Pt₅Ag in P6̄2m
functional: optB88-vdW
remark: without LO-TO splitting
highest phonon wavenumber at q = 0 (without LO–TO splitting): 175 cm⁻¹

CrGeO₄ in P4̄2₁m
functional: MACE-MPA-0 (machine-learned potential)
K0: 197 GPa

LiBi₄Nb₃O₁₄ in C2/c
functional: DFT-r2SCAN
heat of formation: -2.20 eV/atom

ordered Sr₁.₅Ca₁.₅As₂N in P6̄2m
functional: DFT-HSE06
calculated energy gap: 0.80 eV

PdAu₅Cu₄ in Cmmm
functional: DFT-r2SCAN
K0: 159 GPa

Mn₂V₂Cr₃Ru in Pmmm
functional: rMS-RPBEl
remark: doubtful
electronic density of states near the Fermi level (within about 0.2 eV): 0.432 states/eV per atom
spin polarization near the Fermi level: 61.65 %
maximum spin magnetic moment on a single atom: 3.246 Bohr magnetons

Al₃B₂As₅ in I4̄m2
functional: SCAN
average electron effective mass: 0.35 m_0

Ta₇W in Cmmm
functional: PET-MAD-S 1.6 (machine-learned potential)
volume per atom: 17.8 Å³/atom

Sc₅Ru₄Ga in P4/mmm
functional: DFT-PBEsol
remark: doubtful
electronic density of states near the Fermi level (within about 0.2 eV): 0.670 states/eV per atom

In2GeS5 in P1
functional: DFT-HSE06
crystallographic density Dx: 3.330 g/cm3
average nearest-neighbor distance: 2.276 Å
a: 6.256 Å
unit-cell parameter b: 6.439 Å
lattice constant c: 6.541 Å
mean distance between the germanium site and the 4 closest atoms: 2.232 Å

FeCo₄Pt₆Zn in Pmm2
functional: DFT-PBEsol
volume per atom: 13.2 Å³/atom

AuCl₃ in P2₁/c, -1.5% axial strain along [100] at fixed cross-section
functional: r2SCAN+D3(BJ)
strain energy per atom: 0.654 meV/atom
uniaxial stress (tension positive): -0.372 GPa